The point defect Fe_In in InSb was studied in r2SCAN+rVV10, where its r_min(Fe–Sb), charge state q = 0 equals 2.62 Å and its off-center distance of the Fe dopant, charge state 0 equals 0.07 Å.